First-principles data

Compound, Case, Theory, Remark, Reactive adsorption energy from the gas (negative if exothermic) [eV]
"C2H4 adsorbed on Si(100)-(2×1), with one F on each dimer atom", "coverage 0.85 per nm², reacted: 2 of its C on 1 Si, inserted into a surface bond, and in the surface 1 Si-Si bond opened", rev-vdW-DF2//r2SCAN+rVV10, not checked against measurements; other products may be lower, -1.65
Si2Cl6 adsorbed on a bare GaAs(110) slab, "coverage 0.74 per nm², reacted: split into Si2Cl5 (on As) and Cl (on Ga), 1 Si-Cl bond opened", rev-vdW-DF2//r2SCAN+rVV10, the same calculation in r2SCAN+rVV10 missed its lab check; other products may be lower, -1.20